Calculated properties

compound  system  functional  remark  result
amorphous SiO2 with 4.1 OH per nm²  S atom (in a molecule with no bond to the surface; bonded to H and C; accepting 2 H bonds from O) of intact adsorbed HexSH, coverage 0.69 per nm²  PBEsol ΔSCF on r2SCAN+rVV10 geometries  its lab check passed, but had no case like this; one small patch, and a learned potential made the glass; the surface is metastable, as it has a lower form  S 2p3/2 BE (vs. E_vac of the adsorbate-free surface, one-point calibration to experiment) 169.16 eV
bare Ru(0001) slab  S atom (bonded to 3 O and C) of intact adsorbed MeSO3H, surface concentration Γ = 0.99 nm⁻²  PBEsol ΔSCF on r2SCAN+rVV10 geometries  its lab check passed, but had no case like this; at best metastable, as a reacted form is lower  binding energy of the S 2p3/2 photoemission line (zero at the Fermi level, calibrated using one measured line) 168.78 eV